1. chlorinated monoclinic HfO2(-111), with 9.2 Cl per nm², reaction Hf(dmae)* + Cl* + Hdmae(g) → Hf(dmae)2* + HCl(g) (dmae = 2-dimethylaminoethoxide) at a top Hf atom (originally bonded to 4 O and 3 Cl), 1.31 nm² cell: r2SCAN+rVV10 (remark: not checked against measurements; includes the strain of a crowded layer; may include a rearrangement of the surface) reaction energy of the ligand's uptake -0.31 eV
2. ZrF4(100) in the β phase, reaction Zr* + CH3CN(g) → Zr(CH3CN)* at a top Zr atom (originally bonded to 6 F), cell area 1.54 nm²: ωB97M-V//r2SCAN+rVV10 (remark: not checked against measurements) reaction energy of the ligand's uptake -1.57 eV
3. bare (-111) surface of monoclinic HfO2, reaction Hf(acac)3* + Hacac(g) → Hf(acac)4* + H* (on O) at a top Hf atom (originally bonded to 6 O), cell area 1.31 nm²: RPBE//r2SCAN+rVV10 (remark: not checked against measurements; a state may be metastable; crowded by its periodic images) reaction energy of the ligand's uptake 0.65 eV
4. fluorinated α-Al2O3(0001), with 15.3 F per nm², reaction Al* + F* + CH3COOH(g) → Al(CH3COO)* + HF(g) at a top Al atom (originally bonded to 3 O and 3 F), 1.37 nm² cell: rev-vdW-DF2//r2SCAN+rVV10 (remark: not checked against measurements) reaction energy of the ligand's uptake 0.67 eV